Calculated properties

LDA predicts that Au3In (Pm-3m) has a density of states within about 0.2 eV of the Fermi level of 0.305 states/eV per atom. r²SCAN gives SbVO4 (No. 65) a density of states within about 0.2 eV of the Fermi level of 0.122 states/eV per atom, a spin polarisation near the Fermi level of 65.37 % and a largest spin moment on one atom of 1.462 μB. PBE gives AgAuBi2 (No. 71) a density of states within about 0.2 eV of the Fermi level of 0.468 states/eV per atom and a mean Fermi velocity of 7.529 10⁵ m/s. PBE predicts that Ni2CuSn (No. 225) has a density of states within about 0.2 eV of the Fermi level of 0.570 states/eV per atom and a mean Fermi velocity of 5.977 10⁵ m/s. PW91 predicts that AuMnC2O6 (No. 148) (at 10 GPa) has a density of states within about 0.2 eV of the Fermi level of 0.342 states/eV per atom, a spin polarisation near the Fermi level of 99.89 % and a largest spin moment on one atom of 3.910 μB. PBE gives trigonal PtBi2 (No. 157) (-1% (0001) biaxial strain) a density of states within about 0.2 eV of the Fermi level of 0.377 states/eV per atom and a mean in-plane stress, positive in tension of -1.029 GPa. LDA gives Ti2CSi (No. 59) (at 3 GPa) a density of states within about 0.2 eV of the Fermi level of 0.386 states/eV per atom. PBEsol predicts that Ru2IrNi2Al5 (No. 99) (+2.25% (001) biaxial strain, out-of-plane dimension fixed) has a density of states within about 0.2 eV of the Fermi level of 0.468 states/eV per atom, an energy relative to the unstrained cell of 17.30 meV/atom and a mean in-plane stress, positive in tension of 9.412 GPa.